Computed values

GGA-PBEsol gives the CaMgLa2 (1 1 0) surface (P4/mmm, #123) (14.1 Å film) a computed band gap of 0.00 eV.